Computed values

SnSi4C5 (space group Cm) was studied in GGA-PBEsol, where its lowest optical phonon at the zone centre (negative if imaginary) equals 152.9 cm⁻¹.